Simulation summary

According to DFT-PBEsol, ordered RhAl0.625Ga0.375 in R3, rhombohedral has a calculated energy band gap of 0.00 eV.